r²SCAN+rVV10 gives polar o-ZrO2 with 6.25% of the cations replaced by Ge ((111) layer under equibiaxial strain of +1%, one Zr30Ge2O64 special quasi-random cell, domain-wall-free switching with interchange of spacer and polar sublayers) a volume per cation site (at the transition state) of 34.05 Å³ and a calculated band gap (at the transition state) of 4.55 eV.

ωB97M-V/SMD//B3LYP-D4 with 12 explicit outer waters predicts that the aqueous-phase deprotonation step [InF3(H2O)3] → [InF3(OH)(H2O)2]⁻ + H⁺ (remark: this method missed its lab check; the method's mean absolute error on like measurements is 1.6 log units) has a pKa at 25 °C of 9.6 and a standard Gibbs energy of reaction at 25 °C of 54.6 kJ/mol.